LAK with a full core hole on r2SCAN geometries predicts that an O atom (of a hydroxyl; neighbours Ga at 1.87 Å (which has 4 O), In at 2.16 Å (5 O); H at 0.996 Å; 1.0 Å from the defect) at interstitial H (charge +1; as a hydroxyl; nearest metals Ga at 2.3 Å, Ga at 2.5 Å, In at 2.7 Å, In at 2.8 Å and Ga at 3.3 Å) in amorphous InGaO_x (In/Ga = 1/1) (broadened by 1 eV, energy scale aligned to the experimental peak of ZnO) (remark: such values missed their lab check; a learned potential made the glass; includes a lasting rearrangement of the glass) has a X-ray absorption onset E_onset at the O K edge (0.25 Mb criterion) of 533.52 eV, a centre of gravity of the oxygen K-edge X-ray absorption spectrum over 528–548 eV of 539.65 eV, an oxygen K-edge absorption peak energy (1st of 3 peaks) of 536.2 eV, a photon energy of O K-edge absorption peak 2 of 3 of 539.9 eV and an E_peak (O K-edge absorption, peak 3 of 3) of 544.9 eV.
r2SCAN predicts that the vacancy–aluminum complex (V_N–Al_Si) in beta-Si₃N₄ (space group P6₃/m, hexagonal) (3-fold Si-coordinated N site, mean distance 1.73 Å, total magnetic moment 0 μB for q = +2 and 1 μB for q = +1) (remark: a lower electronic state was found; one charge is never the lowest (negative U); such values missed their lab check) has a ΔE_rel at q = +2, initial geometry q = +1 of 1.60 eV, a S (q = +2, from the q = +1 geometry) of 54, a 1D effective phonon energy ħΩ, charge +2, +2/+1 CCD of 27 meV, a ΔE_rel at q = +1, initial geometry q = +2 of 2.19 eV, a S (q = +1, from the q = +2 geometry) of 59 and a 1D effective phonon energy ħΩ, charge +1, +2/+1 CCD of 34 meV.
HSE06 predicts that nitrogen on the oxygen site with added hydrogen near the interface of a-Al₂O₃ on a-InGaZnO₄ (at a depth of 0.2 Å in amorphous InGaZnO₄ from interface 1) (remark: one site in one model; the passivant doesn't stay bonded at the defect; its depth differs with its charge) has a net spin moment of the cell at charge +5 of 1 μB and a highest Hirshfeld atomic spin density, on N, q = +5 of 0.55 μB.
PBEsol on HSE06 geometries gives S on O's site next to Ti on Hf's site in monoclinic HfO2 (space group P21/c) (charge -2, spin 1, on the O site with 3 Hf at a mean 2.08 Å, about C1 symmetry, nucleus: S with 1 Ti at 2.33 Å and 3 Hf at 2.36 to 3.07 Å, part of the defect, 2.33 Å from the atom with the most spin) a quadrupole coupling constant (QCC) eQV_zz/h for sulfur-33 of -7.52 MHz and a net unpaired spin inside the atomic Voronoi polyhedron of 0.032 electrons.
HSE06 gives Ca on Zn's site in MgZnSe2 (space group P-4m2) (an ordered alloy, with the pure elements as reservoirs) (remark: not checked against measurements) a midgap formation energy of -1.63 eV, a favored charge state for the Fermi level at the gap center of 0.00 e and a formation energy E_f of the defect with charge 0 for a Fermi level at the top of the valence band of -1.63 eV.
LAK on r2SCAN geometries gives a Ga atom (bonded to 4 O at 1.81 to 1.85 Å) in amorphous Ga-Zn oxide (Ga:Zn = 1:5) (defect-free, quenched sample 6) (remark: such values missed their lab check; a learned potential made the glass) a quadrupole interaction constant C_Q of the ⁷¹Ga nucleus of 6.6 MHz.
HSE06 predicts that the magnesium–hafnium complex (Mg_Al–Hf_Al) in sapphire (Al₂O₃) (charge -1, spin 1/2, about C3 symmetry, nucleus: Al with 6 O at 1.85 to 1.98 Å, 5.07 Å from the atom with the most spin, mean of 3 alike) (remark: the isotropic part lacks core polarization) has an aluminum-27 A-tensor principal value closest to zero of 3.37 MHz, a principal ²⁷Al hyperfine coupling of second-largest magnitude of 3.50 MHz and an aluminum-27 A-tensor principal value with the largest magnitude of 4.31 MHz.
r2SCAN + one-dimensional multiphonon theory with HSE06 coupling predicts that bismuth substituting for yttrium in cubic Y₂O₃ (6-fold O-coordinated Y site, mean distance 2.28 Å, total magnetic moment 0 μB for q = +2 and 1 μB for q = +1) (remark: one charge is never the lowest (negative U); from an extrapolated curve; other routes probably dominate; such values missed their lab check badly, and real capture can be far faster) has an electron trapping cross-section at 300 K, direct multiphonon mechanism, trap charge +2 before capture of 1.9e-21 cm².